Calculated properties

Q: What does r2SCAN give for magnesium titanium oxide (Mg₂TiO₃) (P1̄)?
A: The K_0 is 172 GPa.